formula; symmetry; theory; energy of formation [eV per atom]
Cr2(PO4)(P2O7); C2/c; r2SCAN+U; -2.37
CuNpO2(TeO3)2; P-1; r2SCAN+rVV10; -1.67
LaAcBiN; P4/nmm; r2SCAN+rVV10; -1.48
PdCuZnAl; F-43m; DFT-r2SCAN; -0.46
Mn2NiAuN; P4/mmm; DFT-r2SCAN; -0.43
Sc12RuAl3; P4/mmm; DFT-r2SCAN; -0.22
Ti2SbN; P63/mmc; DFT-r2SCAN; -1.15
La2PdZn3; Pmm2; DFT-r2SCAN; -0.54
Nb3Fe8Ir; R3m; DFT-r2SCAN; -0.08
AgAu4In; Cmmm; DFT-r2SCAN; -0.10
CuCrZrS4; P2/m; DFT-r2SCAN; -1.16
Mn2NiGa martensite; I-4m2; DFT-r2SCAN; -0.26
Rb2VF5; P4/mmm; r2SCAN+U; -3.19
ZrW6Mo; P4/mmm; DFT-r2SCAN; 0.03
Fe5NiIr6; Cmmm; DFT-r2SCAN; -0.15
Rb6O(AsO4)Cl; F-43m; r2SCAN+rVV10; -1.72
PbFCl-type strontium fluoride iodide; -; r2SCAN+rVV10; -3.17
CeI2Br6; C2/c; r2SCAN+rVV10; -0.94
Na3MnSc2S6; C2/m; DFT-r2SCAN; -1.70
BiMnFeAmO6; P21; r2SCAN+U; -2.07
RuI2Cl; Amm2; r2SCAN+rVV10; -0.35
La3PdAg3; Imm2; DFT-r2SCAN; -0.40
LaMn2Al10; Cmcm; DFT-r2SCAN; -0.29
Ag2CuPdCl6; P1; r2SCAN+rVV10; -0.68
Sr4Ag2Au5; P2/m; DFT-r2SCAN; -0.62
TiSiSb; P4/nmm; DFT-r2SCAN; -0.48
CaHgGa2Cl8; R-3; r2SCAN+rVV10; -1.59
BaDy2NiO5; Immm; r2SCAN+U; -3.16
Ba7Ti2Ta4O21; R-3m; DFT-r2SCAN; -3.34
LiYRuH6; F-43m; DFT-r2SCAN; -0.62
K2GeS6O21; P-3; DFT-r2SCAN; -1.50
Cs2Np2SnSe6; C2/m; r2SCAN+rVV10; -1.42